First-principles data

r2SCAN+rVV10 predicts that the reaction RuCp2 → C10H9Ru* + H* (by C-H scission; RuCp2 = bis(cyclopentadienyl)ruthenium) at a full inhibitor layer of trimethoxy(propyl)silane (bound by Si(nPr)(OMe)3 → SiC6H15O3* + ½ H2; 1.9 per nm²) on Ru(0001) (clean surface) (1.57 nm² surface unit cell) (remark: the inhibitors move aside, over an unknown barrier) has a C–H distance between the reacting atoms in the transition state of 1.55 Å, a H–Ru distance between the reacting atoms in the transition state of 1.64 Å and a C–Ru distance between the reacting atoms in the transition state of 2.05 Å. rev-vdW-DF2 predicts that cyclo-CH2CH2CH2CH2CH2CH2 adsorbed on Ir(211) has a longest C–C bond in the adsorbed species of 1.53 Å and an intra-adsorbate C–H bond length of 1.15 Å. PBE0-D3(BJ)//ωB97X-D3(BJ) predicts that the gas-phase dissociative electron attachment e⁻ + HMe-amd → CH3NHC(CH3)NCH2 + H⁻ (parent molecule: N,N'-dimethylacetamidine) (remark: not checked against measurements) has a 0 K thermochemical limit for the reaction of 2.89 eV. r2SCAN-D4//ωB97X-D3(BJ) gives dissociative ionization of gaseous BF by electron impact to give B + F⁺ + 2 e⁻ (remark: not checked against measurements) a 0 K thermochemical limit for the reaction of 25.25 eV. r2SCAN+rVV10 gives H2Se adsorbed on silicon (100)-(2×1) terminated with one H per dimer atom (adsorbed without dissociation, 0.85/nm²) (remark: not checked against measurements) an adsorption energy E_ads (negative = exothermic) of -0.17 eV. HSE06-D3(BJ) on r2SCAN+rVV10 geometries predicts that one Ne atom on free-standing monolayer 1H-MoS2 with one Mo vacancy (in its well within the opening) has a calculated electronic bandgap at the Gamma point (periodic sheet, 80 atoms) of 1.10 eV. PBEsol + Boltzmann transport with electron-phonon scattering gives D022 VNi3 (I4/mmm) (remark: the same calculation in r2SCAN missed its lab check on Hall coefficients for a constant mean free path) an ordinary Hall coefficient R_0 at 295 K in a weak field parallel to a (negative for electron-like carriers) of 1.89 ×10⁻¹⁰ m³/C, a normal Hall coefficient at 295 K in a weak magnetic field parallel to c (negative for n-type conduction) of 2.46 ×10⁻¹⁰ m³/C, a directional mean of the ordinary Hall coefficient for ω_cτ ≪ 1 at 295 K (R_H < 0 for electrons) of 2.08 ×10⁻¹⁰ m³/C and a 295 K Hall mobility calculated from directional means (phonon scattering only) of 15 cm²/(V s). r2SCAN + T-matrix and Boltzmann transport predicts that the Sn_Zn defect in B4 zinc(II) oxide (q = +2, defect density 1×10²⁰ cm⁻³, without phonon-carrier scattering, orientational average) (remark: this method missed its lab check on dopants that give free carriers; the defect's scattering is probably a little low; the change in the bonds probably reaches beyond the atoms calculated) has a 200 K lattice thermal conductivity of 48.0 W/mK, a 400 K lattice thermal conductivity of 24.6 W/mK and a 600 K lattice thermal conductivity of 16.2 W/mK. r2SCAN-D4/SMD//B3LYP-D4 predicts that F⁻ attack on a SiH2(GeH3)-GeH3 cluster representing SiGe with Si–Ge bond rupture in aqueous medium (explicit solvation by 3 further H2O, 1 mol dm⁻³ etchant, by an associative mechanism) (remark: this method missed its lab check) has a relative Gibbs energy of the post-reaction complex (25 °C, separated reactants as zero) of -5.7 kJ mol⁻¹. LAK on r2SCAN geometries predicts that a Zn atom (bonded to 3 O at 1.89 to 1.95 Å) in amorphous oxide with a metal composition of In:Ga:Zn = 1:1:2 (defect-free, melt-quenched sample 4) (remark: such values missed their lab check; a learned potential made the glass) has an electric quadrupole interaction constant C_Q(⁶⁷Zn) of 51.4 MHz. DFT-HSE06 predicts that the O_i defect in alpha-quartz silicon dioxide (P3221) (charge -1, spin 1/2, about C1 symmetry, nucleus: Si with 5 O at 1.65 to 1.82 Å, 1.82 Å from the atom with the most spin) has a N↑ − N↓ in the atom's Voronoi cell of -0.012 electrons, a l = 0 projected spin population in the atom's PAW sphere of -0.006 electrons, a site-projected net spin of p character (PAW sphere) of -0.006 electrons and a d-orbital spin population in the atom's PAW sphere of 0.001 electrons. PBEsol on HSE06 geometries predicts that Mn on Ga's site in wurtzite GaN (P63mc) (charge +2, spin 1, about C3v symmetry, nucleus: Mn with 4 N at 1.81 Å, part of the defect and with the most spin) (remark: transition-metal guests' couplings missed their lab check; the orbital term is left out, and may be large) has a ⁵⁵Mn isotropic hyperfine coupling constant of -84.8 MHz and a uniaxial hyperfine parameter b of manganese-55 (defined by A∥ = a + 2b) of 2.82 MHz. r2SCAN+rVV10 gives bis(ethylcyclopentadienyl)ruthenium adsorbed on a full inhibitor layer of (dimethylamino)trimethylsilane (bound by SiMe3(NMe2) + H* → SiC3H9* + C2H7N; 2.5 per nm²), less one molecule per cell, on amorphous-like RuO2 layer on Ru(0001) with 3.8 surface OH per nm² (modelling Ru's native oxide) (1.57 nm² surface unit cell) (remark: one patch of a glass that a learned potential made) a shortest distance from the molecule's H to the surface's O of 2.06 Å, a z(Ru, precursor) − z(top heavy atom, undisturbed layer) of 1.2 Å and a net Bader charge of the adsorbed molecule of 0.26 e. transition-state theory on r2SCAN+rVV10 predicts that one CO2 molecule in amorphous SiO2 with one OH group per six Si atoms (Si36O75H6 model) (in the ring of 10 Si and 10 O forming one cell's limiting constriction, whose centre lies 2.44 Å from the nearest atom of the undistorted network, shortest contact 2.59 Å for C···O) (remark: not checked against measurements; the glass is a bond-switching model; may hold only below about 10^4 Pa; uncertain by an order of magnitude or more; a real film may be far more permeable) has a log10 permeability coefficient (mol m⁻¹ s⁻¹ Pa⁻¹) for that cell at 25 °C, dilute gas of -20.0. PBEsol ΔSCF on r2SCAN geometries predicts that the V_O defect in rutile germanium oxide (charge +2, atom: Ge with 5 O at 1.77 to 1.87 Å, 2.1 Å from the defect) (remark: such values missed their lab check) has a Ge 2p XPS chemical shift relative to the defect-free host of 0.99 eV. r2SCAN-D4//ωB97X-D3(BJ) gives the gas-phase dissociation V(O)Me2 → VMe2 + O (remark: not checked against measurements) a BDE(0 K) of 6.87 eV. ωB97M(2)//PBE0-D3(BJ) predicts that the gas-phase reaction Ir(EtCp)(C2H4)2 → Ir(C2H4)2 + EtCp (remark: not checked against measurements; far from the other functionals) has a bond dissociation energy at 298 K (as an enthalpy) of 400.7 kJ mol⁻¹. transition-state theory on r2SCAN+rVV10 gives the reaction HfCl4 → HfCl3* + Cl* at a full inhibitor layer of N,N-dimethylaniline (bound by PhNMe2 → C8H10N* + ½ H2; 2.0 per nm²), less one molecule per cell, on W(110) (clean surface) (supercell area 1.48 nm², p_gas = 10 Pa) (remark: not checked against measurements; from a constrained structure, not a true saddle; the product can fall back, so it assumes a further step that takes 1 s; with estimated vibrations) a log10 of the net turnover frequency in s⁻¹ at 150 °C, neglecting competing reactions of -3.1, a log10 of the net turnover frequency in s⁻¹ at 250 °C, neglecting competing reactions of -2.4 and a log10 of the net turnover frequency in s⁻¹ at 350 °C, neglecting competing reactions of -1.9. B3LYP-D4/C-PCM gives the first intermediate in the aqueous cleavage of the Si-O bond of Si(OH)2-O in the ring Si(OH)2O(SiH2O) (a cluster model of strained SiO2) by OH⁻ (3 further explicit waters, etchant at 1 mol/L, associative path; at this point: adduct) a length of the Si–O bond to the leaving group of 1.832 Å. B2GP-PLYP-D3(BJ)//ωB97X-D3(BJ) gives the gas-phase dissociative ionization e⁻ + RhCp(chd) → RhCp⁺ + chd + 2 e⁻ (chd: 1,3-cyclohexadiene) (remark: not checked against measurements) a 0 K thermochemical limit for the reaction of 10.31 eV. DFT-r2SCAN gives Mn substituting for Cu at the (211) twin boundary in θ-CuAl2 (with 1.36 solute atoms per square nanometre) (remark: may include another fault beside the boundary; the functionals differ on the solute's moment) a m_Mn, magnetic moment of the Mn solute of 2.74 Bohr magnetons. PBE0-D3(BJ)//ωB97X-D3(BJ) predicts that gaseous NH2Cl (name: chloroamine) (remark: not checked against measurements) has an adiabatic IE of 9.42 eV, an electron affinity (adiabatic, anion in loosely held pieces) of 1.43 eV and a VDE (anion optimizes to a loose complex of fragments) of 3.96 eV. PBEsol on HSE06 geometries gives Ti on Si's site in Si2N2O (Cmc21) (charge -2, spin 1, about C1 symmetry, nucleus: Si with 3 N at 1.64 to 1.75 Å and 1 O at 1.65 Å, 3.13 Å from the atom with the most spin) (remark: this charge is never the stable one; the ground state is unsure) a N↑ − N↓ in the atom's Voronoi cell of 0.022 electrons. DFT-r2SCAN predicts that InP (F-43m) with C on 3.12% of the P sites (6.1×10²⁰ cm⁻³) (periodic array of neutral dopants, at the undoped r2SCAN+rVV10 lattice, no spin-orbit coupling) (remark: the same calculation in HSE06 missed its lab check) has a calculated band-gap change ΔE_g for jellium hole doping of the pure host to the same carrier concentration of 0.012 eV, a blue shift of the absorption edge of the undoped host at the same hole concentration in jellium of 0.336 eV, an optical mass of the pristine host at the same hole density with compensating jellium of 0.515 m₀ and a bare plasma energy of the undoped host with the same number of holes in jellium of 1.28 eV. ωB97M-V//ωB97X-D3(BJ) predicts that the electron-induced dipolar dissociation of gaseous TaOF2 into F⁻ and TaOF⁺ (remark: not checked against measurements) has a 0 K thermochemical limit for the reaction of 11.54 eV. r2SCAN+rVV10 predicts that a free-standing (101) film of 7 cation layers cut from polar orthorhombic (Pca21) ZrO2 (polar axis c, bare) (remark: not checked against measurements; it may have no barrier to the lower form; only metastable; the k-mesh can miss a band edge) has a χ (bulk CBM, P⁺ surface) of 1.69 eV and an electron affinity (EA) based on the bulk conduction band edge, on the face with negative polarisation charge of 3.11 eV. r2SCAN ΔSCF on r2SCAN+rVV10 geometries gives a surface N atom (bonded to 2 H and Si, and to Ru of the adsorbate; donating an H bond to N; 0.1 Å above the adsorbate-free surface's top heavy atom) beside the adsorbed product of the step Ru(chd)(CO)3 → Ru(chd)(CO)2* + CO (chd = 1,3-cyclohexadiene) on β-Si3N4(0001) with 6.0 NH2 and 6.0 NH per nm² (coverage 0.67 per nm²) (remark: its lab check passed, but had no case like this; the product may have lower forms) a N 1s core-level binding energy (CLBE, from the surface's pre-adsorption vacuum level, aligned to one measured peak) of 402.51 eV, a ΔBE(N 1s) vs. the substrate peak of 2.09 eV, an initial-state N 1s chemical shift referenced to the substrate signal of 1.69 eV and a ΔBE_final(N 1s) vs. substrate peak of 0.40 eV. ωB97M-V/C-PCM//B3LYP-D4 gives the Si–N scission reaction between F⁻ and a water-solvated silicon nitride cluster (Si(NHSiH3)(NH2)2-NHSiH3) (explicit solvation by 3 further H2O, 1 mol dm⁻³ etchant, by an associative mechanism) (remark: this method missed its lab check; the change with temperature is unreliable; ωB97M-V's Si-N barriers are far below those from measured etch rates) a log₁₀(k_TST/s⁻¹) per bond (80 °C, [etchant] = 1 M) of -1.0. r2SCAN+rVV10 predicts that wurtzite AlN with Mg on 6.25% of the cation sites and Mo on 2.08% of the cation sites (stress-free, one quasi-random Al44Mg3MoN48 cell) has a theoretical density of 3.320 g/cc, an effective polar phonon frequency perpendicular to the c axis of 654 cm⁻¹ and an effective polar phonon frequency parallel to c of 585 cm⁻¹. HSE06-D3(BJ)//r2SCAN+rVV10 gives the reaction Cl* + H* → HCl(g) (recombinative desorption) at neighbouring atoms of two dimers in one row (Si-Cl and Si-H) on otherwise clean (2×1)-Si(001) with a lone Sb atom right below the active site (surface cell area 2.36 nm²) (remark: not checked against measurements; its electronic state is in doubt) an E_rxn to fully separated products of 2.88 eV, a reaction energy, final state = products on the surface before desorption of 2.41 eV and an E_des of the gaseous product of 0.47 eV. DFT-PBEsol gives a pseudomorphic Zr overlayer on TiN(111) with a complete O layer occupying the next N lattice sites (remark: the same calculation in r2SCAN+rVV10 missed its lab check on wetting; an idealized termination) a formation energy per atom of monolayer 1 relative to the unstrained bulk metal (negative = wetting) of 0.47 eV, a layer 2 addition energy per atom, relative to the equilibrium bulk metal of -0.21 eV, a layer 3 addition energy per atom, relative to the equilibrium bulk metal of 0.08 eV, an energy per unit area to cover the bare substrate with one monolayer taken from the bulk metal of 0.98 J/m^2 and a per-atom atomization energy of the first adsorbed monolayer, to free atoms and the bare substrate of 6.32 eV. r2SCAN+rVV10 gives a Cl atom (bonded to Si; accepting an H bond from O) of intact adsorbed SiCl4 on OH-terminated m-HfO2(-111) (terminal OH: 2.3 nm⁻², bridging OH: 2.3 nm⁻²) (adsorbed at an areal density of 0.76/nm²) (remark: at best metastable, as a reacted form is lower) a bond length d(Cl-Si) of 2.20 Å, a length of the hydrogen bond accepted from oxygen, measured between H and the acceptor of 2.22 Å and a height z (z = 0 at the top heavy atom of the adsorbate-free surface) of 2.0 Å.